Calculated properties

gaseous Sn(OH)(acac)⁻, doublet, anion of: (acetylacetonato)(hydroxo)tin by ωB97X-D3(BJ) → shortest distance from the central tin atom to a ligand oxygen atom 2.033 Å, max. central atom-ligand distance d(Sn-O) 2.087 Å, smallest ∠(O–Sn–O) 87 degrees, maximum O-Sn-O angle 94 degrees
gaseous [Sn(OMe)4]2 by PBE0-D3(BJ) → r_min(Sn–O), centre to ligand 1.949 Å, longest tin-oxygen distance from centre to ligand 2.153 Å, intrinsic atomic orbital (IAO) charge of the central Sn atom 1.82 e, Bader charge of the central Sn atom 2.53 e, central atom–central atom distance 3.435 Å